First-principles data

compound & case & method & remark & adsorption energy (negative if bound) [eV] \\
\hline
pyrrole adsorbed on bare Ge(100), with buckled dimers (p(2×2)) & coverage 0.78 per nm², intact & HSE06-D3//r²SCAN+rVV10 & the same calculation in r2SCAN+rVV10 missed its lab check & -1.11 \\
MeSH adsorbed on bare RuAl(110) & coverage 1.00 per nm², intact & r²SCAN+rVV10 & this method missed its lab check; at best metastable, as a reacted form is lower in r2SCAN+rVV10 & -1.74 \\
HCl on Si(111) terminated by one Cl atom per surface Si atom & coverage 0.87 per nm², intact & RPA@PBEsol//r²SCAN+rVV10 & not checked against measurements & -0.11 \\
NO on fluorinated m-ZrO₂(1̄11), surface F density 18.0 × 10¹⁴ cm⁻² & coverage 0.75 per nm², intact & r²SCAN+rVV10 & not checked against measurements; the surface is metastable, as it has a lower form & -0.46 \\
MeSH adsorbed on bare β-Mo2N(001) & coverage 0.69 per nm², intact & RPBE & the same calculation in r2SCAN+rVV10 missed its lab check; the surface is metastable, as it has a lower form; at best metastable, as a reacted form is lower in r2SCAN+rVV10 & -0.54 \\
Mo(N(CH3)2)4 adsorbed on Mo(110) precovered with 14.3 Si per nm² & 1.75 nm² cell & r²SCAN+rVV10//rev-vdW-DF2 & the same calculation in rev-vdW-DF2 missed its lab check on clean surfaces; includes a transfer of charge that depends on the cell, and is probably overstated & -1.54 \\
C₂H₆ adsorbed on a β-Si₃N₄(0001) surface terminated with 6.0 OH nm⁻² and 6.0 NH nm⁻² & coverage 0.67 per nm², intact & r²SCAN+rVV10 & not checked against measurements; the surface is metastable, as it has a lower form & -0.27 \\
adsorption of Pd(acac)2 on bare Cu(111) & coverage 0.67 per nm², intact & rev-vdW-DF2 & the same calculation in r2SCAN+rVV10 missed its lab check & -1.47 \\
CH₃CH(CH₃)OH adsorbed on a (0001) ruthenium surface already carrying 1.9 ethylcyclopentadienyl ligands per square nanometer & 1.59 nm² cell & optB88-vdW//rev-vdW-DF2 & the same calculation in rev-vdW-DF2 missed its lab check on clean surfaces & -0.93 \\
acetic acid adsorbed on TiN(111), with a full layer of NH in the places of the next N & coverage 1.08 per nm², intact & vdW-DF2 & not checked against measurements; an idealized termination & -0.39 \\
SiMe4 adsorbed on fluorinated β-Ga2O3(010), with 2.9 terminal F and 8.7 bridging F per nm² & coverage 0.73 per nm², intact & RPBE-D3//r²SCAN+rVV10 & not checked against measurements; the surface is metastable, as it has a lower form; a bond of the surface opens & -0.48 \\
MoOCl₄ on hydroxylated α-cristobalite SiO₂(101) with 4.9 Q3 silanols per nm² & coverage 0.61 per nm², intact & RPA@PBEsol//r²SCAN+rVV10 & not checked against measurements & -0.75 \\